Computed values

the study of a defect (r²SCAN+rVV10, against HSE06's band edges) gives B(C) in tetragonal BiCoC₃O₃ [I4₁/amd, No. 141] a defect's formation energy in mid-gap, under the growth that favours it of 2.29 eV. the study of a defect (r²SCAN, against HSE06's band edges, with one trapped carrier's self-interaction removed) gives Liᵢ in sinoite (disilicon dinitride oxide) a defect's formation energy in mid-gap, under the growth that favours it of 0.52 eV and an interstitial's formation energy in mid-gap, from its element of -0.75 eV. the study of a defect (r²SCAN+rVV10, against HSE06's band edges) predicts that As(Se) in tetragonal MgZnSe₂ [P-4m2, No. 115] has a defect's formation energy in mid-gap, under the growth that favours it of 1.08 eV. the study of a defect (r²SCAN+rVV10, against HSE06's band edges) gives interstitial H in RbBa2Sb5 [Cmc21] a defect's formation energy in mid-gap, under the growth that favours it of 1.33 eV. the study of a defect (r²SCAN+rVV10, against HSE06's band edges) gives Feᵢ in rhombohedral Bi₂GeS₄ [R-3m, No. 166] a defect's formation energy in mid-gap, under the growth that favours it of 0.48 eV and an interstitial's formation energy in mid-gap, from its element of -0.04 eV. the study of a defect (r²SCAN, against HSE06's band edges) gives Al(Ti) in monoclinic TiSi₂O₆ [C2/c, No. 15] a defect's formation energy in mid-gap, under the growth that favours it of 0.72 eV and a defect's formation energy in mid-gap on its cheapest site, under the growth that favours it of 0.72 eV. the study of a defect (r²SCAN, against HSE06's band edges) gives Coᵢ in tetragonal Ga₄GeSb₂Se [I-42m, No. 121] a defect's formation energy in mid-gap, under the growth that favours it of 2.15 eV and an interstitial's formation energy in mid-gap, from its element of 1.47 eV. the study of a defect (r²SCAN, against HSE06's band edges) gives Co(Ga) in tetragonal CuBe₂GaS₄ [I-42m, No. 121] a defect's formation energy in mid-gap, under the growth that favours it of -0.31 eV. the study of a defect (r²SCAN, against HSE06's band edges) predicts that Pt(B) in orthorhombic magnesium heptaboride [Imma, No. 74] has a defect's formation energy in mid-gap, under the growth that favours it of 4.03 eV. the study of a defect (r²SCAN+rVV10, against HSE06's band edges) predicts that interstitial H in alacranite (As8S9) [P2/c] has a defect's formation energy in mid-gap, under the growth that favours it of 1.40 eV. the study of a defect (r²SCAN+rVV10, against HSE06's band edges) predicts that interstitial Ag in Cd5TeSe4 [P3m1] has a defect's formation energy in mid-gap, under the growth that favours it of 0.80 eV and an interstitial's formation energy in mid-gap, from its element of 0.80 eV. the study of a defect (r²SCAN+rVV10, against HSE06's band edges) gives Ni(As) in hatchite (TlAgPbAs₂S₅) a defect's formation energy in mid-gap, under the growth that favours it of 1.30 eV. the study of a defect (r²SCAN, against HSE06's band edges) predicts that Nᵢ in cubic PdSi₆₄ [P-43m, No. 215] has a defect's formation energy in mid-gap, under the growth that favours it of 2.25 eV and an interstitial's formation energy in mid-gap, from its element of 0.01 eV. the study of a defect (r²SCAN, against HSE06's band edges) predicts that Si on P's site in LaP7 [P21/c] has a defect's formation energy in mid-gap, under the growth that favours it of 1.25 eV. the study of a defect (r²SCAN, against HSE06's band edges) gives As on Se's site in Cu2ZnSiTe2Se2 [C2] a defect's formation energy in mid-gap, under the growth that favours it of 0.42 eV. the study of a defect (r²SCAN+rVV10, against HSE06's band edges) gives Beᵢ in orthorhombic AgGaTeSe [I2₁2₁2₁, No. 24] a defect's formation energy in mid-gap, under the growth that favours it of 2.54 eV and an interstitial's formation energy in mid-gap, from its element of 1.26 eV. the study of a defect (r²SCAN+rVV10, against HSE06's band edges) predicts that interstitial Co in Ag2HgGeTeSe3 [Cm] has a defect's formation energy in mid-gap, under the growth that favours it of 1.18 eV and an interstitial's formation energy in mid-gap, from its element of 0.71 eV. the study of a defect (r²SCAN, against HSE06's band edges) predicts that Hᵢ in monoclinic Lu₂O₂(O₂) [C2/m, No. 12] has a defect's formation energy in mid-gap, under the growth that favours it of 1.32 eV. the study of a defect (r²SCAN, against HSE06's band edges) gives Ta(Mo) in β′-molybdenum(VI) oxide [P2₁/c, No. 14] a defect's formation energy in mid-gap, under the growth that favours it of 1.66 eV. the study of a defect (r²SCAN, against HSE06's band edges) gives Znᵢ in orthorhombic Sr₂Ga₂O₅ [Pbca, No. 61] a defect's formation energy in mid-gap, under the growth that favours it of 0.75 eV and an interstitial's formation energy in mid-gap, from its element of 0.73 eV. the study of a defect (r²SCAN, against HSE06's band edges) predicts that Fᵢ in tetragonal Ba₇SrTi₈O₂₄ [I4mm, No. 107] has a defect's formation energy in mid-gap, under the growth that favours it of 2.82 eV and an interstitial's formation energy in mid-gap, from its element of -0.54 eV. the study of a defect (r²SCAN+rVV10, against HSE06's band edges, with one trapped carrier's self-interaction removed) predicts that Clᵢ in tetragonal AgMg₂GaTe₄ [I-42m, No. 121] has a defect's formation energy in mid-gap, under the growth that favours it of 1.82 eV and an interstitial's formation energy in mid-gap, from its element of -0.54 eV. the study of a defect (r²SCAN, against HSE06's band edges) predicts that Hᵢ in zircon (ZrSiO₄) has a defect's formation energy in mid-gap, under the growth that favours it of 1.34 eV. the study of a defect (r²SCAN, against HSE06's band edges) predicts that interstitial Zn in Cu2HgGeSe2S2 [C2] has a defect's formation energy in mid-gap, under the growth that favours it of 1.80 eV and an interstitial's formation energy in mid-gap, from its element of 0.57 eV. the study of a defect (r²SCAN+rVV10, against HSE06's band edges) gives a vanadium atom occupying an indium lattice site in luzonite-type In₃GaAs₄ [P-43m, No. 215] a defect's formation energy in mid-gap, under the growth that favours it of 1.34 eV. the study of a defect (r²SCAN+rVV10, against HSE06's band edges) predicts that S(Si) in trigonal Bi₄SiSe₇ [P-3m1, No. 164] has a defect's formation energy in mid-gap, under the growth that favours it of -0.43 eV. the study of a defect (r²SCAN+rVV10, against HSE06's band edges, with one trapped carrier's self-interaction removed) predicts that Cu(Cd) in monoclinic CdZn₂Se₃ [Cc, No. 9] has a defect's formation energy in mid-gap, under the growth that favours it of 0.32 eV and a defect's formation energy in mid-gap on its cheapest site, under the growth that favours it of 0.32 eV. the study of a defect (r²SCAN+rVV10, against HSE06's band edges, with one trapped carrier's self-interaction removed) gives Sb(Se) in orthorhombic HgZn₃Se₄ [Pmn2₁, No. 31] a defect's formation energy in mid-gap, under the growth that favours it of 1.74 eV and a defect's formation energy in mid-gap on its cheapest site, under the growth that favours it of 1.74 eV. the study of a defect (r²SCAN, against HSE06's band edges, with one trapped carrier's self-interaction removed) gives Zr on Bi's site in Ba2ErBiO6 [C2/m] a defect's formation energy in mid-gap, under the growth that favours it of 0.11 eV. the study of a defect (r²SCAN+rVV10, against HSE06's band edges) predicts that Co(Se) in triclinic Te₃SeO₈ [P-1, No. 2] has a defect's formation energy in mid-gap, under the growth that favours it of 2.12 eV. the study of a defect (r²SCAN, against HSE06's band edges) gives Be on B's site in AgHg2BS4 [Pmn21] a defect's formation energy in mid-gap, under the growth that favours it of 0.55 eV and a defect's formation energy in mid-gap on its cheapest site, under the growth that favours it of 0.55 eV. the study of a defect (r²SCAN, against HSE06's band edges) predicts that Agᵢ in orthorhombic lanthanum yttrium oxide [Pnma, No. 62] has a defect's formation energy in mid-gap, under the growth that favours it of 4.11 eV and an interstitial's formation energy in mid-gap, from its element of 4.11 eV.